First-principles data

| crystal | system | functional | remark | result |
|---|---|---|---|---|
| single interstitial Ir atom in a-Ru46W28N26 | relaxed from the largest voids, site-averaged | r2SCAN | not checked against measurements; a learned potential made the glass | solution energy (against bulk Ir) 0.99 eV |
| beta-Si3N4 | As atom occupying a Si lattice site, charge 0, spin 1/2, about Cs symmetry, nucleus: Si with 4 N at 1.72 to 1.74 Å, 5.87 Å from the atom with the most spin, mean of 2 alike | PBEsol on HSE06 geometries | this charge is never the stable one | net spin on the atom (in its Voronoi cell) 0.005 electrons |
| amorphous Al2O3 with 7.2 OH/nm² | reaction O-[C3H9Si]* + AlMe3 → O-AlMe2* + [C3H9Si]Me (AlMe3 = trimethylaluminium) at a full inhibitor layer of (dimethylamino)trimethylsilane (bound by SiMe3(NMe2) + H* → SiC3H9* + C2H7N; 2.7 per nm²), 1.11 nm² slab cell, gas phase at 10 Pa | transition-state theory on r2SCAN+rVV10 | not checked against measurements; one patch of a glass that a learned potential made; the slab has a lower form; with estimated vibrations | log10 of the prefactor of the reaction from the adsorbed state in s⁻¹ (250 °C) 13.1; log10 of the rate constant of the reaction from the adsorbed state in s⁻¹ (250 °C) -1.0 |
| Br atom loss from gas-phase SnBr3I⁻ to give SnBr2I⁻ | - | ωB97M-V//ωB97X-D3(BJ) | not checked against measurements | dissociation energy at 0 K 1.53 eV |
| gaseous GaMe2I | name: iododimethylgallium | PBE0-D3(BJ)//ωB97X-D3(BJ) | - | vertical ionization energy 8.94 eV |
| second activated complex formed as water breaks the Si–O bond of Si(OH)2F-OSi(OH)3 (a cluster mimicking SiO2) with the help of HF in an aqueous medium | 3 further explicit waters, etchant at 1 mol/L, associative path; at this point: Si-O breaks and 3 H transfers | ωB97M-V/SMD//B3LYP-D4 | - | Si-O Wiberg bond order (bond to the leaving group) 0.39; intrinsic atomic orbital charge on the central Si 1.93 e; intrinsic atomic orbital charge on the leaving O -0.91 e |
| α-cristobalite SiO2(101) slab bearing 4.9 single silanols (≡Si-OH) per square nanometer of surface | band of the O-H stretch of hydrogen-bonded OH bonded to Si (the higher in wavenumber of 2 such; one mode per cell) at the reacting site after the step O-H* + SiPh(OMe)3 → O-SiPh(OMe)2* + MeOH, cell covering 1.6 square nanometres | rev-vdW-DF2 | the product may have lower forms | mean length of the stretching bonds 0.984 Å |
| surface-bound CH3 on the (0001) facet of ruthenium | 1.02 nm² of surface per periodic cell | RPBE//rev-vdW-DF2 | - | mean adsorption energy per adsorbate (negative if bound) (1.0 per nm²) -1.78 eV; mean adsorption energy per adsorbate (negative if bound) (2.9 per nm²) -1.73 eV; mean adsorption energy per adsorbate (negative if bound) (3.9 per nm²) -1.71 eV; mean adsorption energy per adsorbate (negative if bound) (5.9 per nm²) -1.60 eV; mean adsorption energy per adsorbate (negative if bound) (6.9 per nm²) -1.58 eV; mean adsorption energy per adsorbate (negative if bound) (7.9 per nm²) -1.54 eV |
| baddeleyite-type HfO2 | interstitial N complexed with a Si atom occupying a Hf lattice site, charge -1, at a 4-fold site of O, C1 symmetry, local vibrational mode: the 3rd highest of 4, mainly a stretch of O-Si | r2SCAN | its lab check passed, but had no case like this | isotope shift of the harmonic wavenumber (³⁰Si in place of ²⁸Si at the defect's Si) -4.6 cm-1 |
| clean Rh(111) surface | surface Rh atom (bonded to 9 Rh, and to Si of the adsorbate; level with the adsorbate-free surface's top heavy atom; one of 2 alike) beside reacted Si2Cl6 (split into 2 × Cl2Si (on Rh) and 2 × Cl (on Rh)), adsorbate coverage of 1.01 per nm² | RPBE ΔSCF on r2SCAN+rVV10 geometries | its lab check passed, but had no case like this; other products may be lower | core-level Rh 3d5/2 binding energy (from the Fermi level, calibrated to one measured line) 307.02 eV; core-level Rh 3d5/2 binding-energy shift (relative to the substrate's own line) -0.20 eV |
| gas-phase ion-pair formation e⁻ + ReO2(OMe) → ReO(OMe)⁺ + O⁻ + e⁻ | - | ωB97M-V//ωB97X-D3(BJ) | not checked against measurements | thermochemical threshold energy at 0 K 13.49 eV |
| anatase-type TiO2 with a clean exposed (101) plane | ordered monolayer of the carboxylic acid C3H6O2 (R-COOH → RCOO* + H*, R = ethyl, H* on a surface anion), surface density 5.17 molecules per nm², 2 in each cell | optB88-vdW on rev-vdW-DF2 geometries | this kind of calculation missed its lab check; such changes were mostly too negative; protons moved, so the layer isn't quite the equation's product | change in work function on coating (the step in the vacuum level, with no band bending) -1.74 eV |
| clean Mo(110) surface | C atom (bonded to H and 2 N, and to Mo of the surface) of intact adsorbed imidazole, adsorbate coverage of 0.89 per nm² | RPBE ΔSCF on r2SCAN+rVV10 geometries | not checked against measurements | core-level C 1s binding-energy shift (relative to C bonded to H and 2 N in gaseous imidazole, after adding the adsorbate-free surface's work function) -2.14 eV |
| gaseous CuH(vtms) | name: hydrido(vinyltrimethylsilane)copper | r2SCAN-D4//ωB97X-D3(BJ) | not checked against measurements | adiabatic ionization energy (the cation is rearranged) 7.57 eV; adiabatic electron affinity 0.55 eV; anion vertical detachment energy 0.80 eV |
| aqueous conversion of [Cu(C4H4NO2)(H2O)] (linear, singlet, ligand bound by 1 amide N) to [Cu(C4H4NO2)(H2O)2] (T-shaped, singlet, ligand bound by 1 amide N) | balanced by liquid water; ligand, in any protonation state: succinimidate | ωB97M-V/SMD//B3LYP-D4 with 12 explicit outer waters and a learned potential's vibrations | not checked against measurements; unsure by about 10 kJ/mol | standard Gibbs energy change at 25 °C 20.0 kJ/mol |
| CHCHCHC adsorbed on Si-terminated tetragonal WSi2(112) | - | rev-vdW-DF2 | this method missed its lab check | formation energy (against CH4(g) and H2(g)) 4.29 eV |